Computed values

| Compound | Case | Functional | Remark | Arrhenius activation energy at 250 °C, relative to the adsorbed state [eV] | log₁₀ of the Arrhenius prefactor for the surface reaction starting from the adsorbed state, in s⁻¹, at 250 °C | log10(k/s⁻¹) from the adsorbed state at 250 °C | log10(k_rev/s⁻¹) at 250 °C | log10 γ (γ = reaction probability per collision) at 250 °C |
|---|---|---|---|---|---|---|---|---|
| amorphous HfO₂ film surface with an areal OH density of 6.7/nm² | reaction C6H6N* + H2O → aniline + OH* at a full inhibitor layer of aniline (bound by aniline + OH* → C6H6N* + H2O; 4.2 per nm²), 1.19 nm² periodic slab, gas held at 10 Pa | transition-state theory on r²SCAN+rVV10 | this method missed its lab check on layers' densities and losses; a higher saddle may lie on the way; one patch of a glass that a learned potential made | 0.68 | 12.4 | 5.9 | 8.8 | -1.3 |